We ran SCAN on AuBiCu2 (space group #216) and found that its atomic volume is 17.5 A^3/atom.